DFT (r2SCAN) gives Fe3SnSi (P4/nmm) (remark: the magnetic order is undecided) a largest atomic moment of 2.72 μB, a magnetisation of 0.00 T, a size of the spin polarisation at Fermi level of 0.00 % and a lead of parallel spins over the best other order of -1 meV per magnetic atom.
DFT (r2SCAN) gives Ca2BiO4 (Pbam) a density of 5.86 g/cm³, an energy above competing phases of 42 meV/atom, a cohesive energy of 4.87 eV/atom and a states at Fermi level of 0.31 per eV per atom.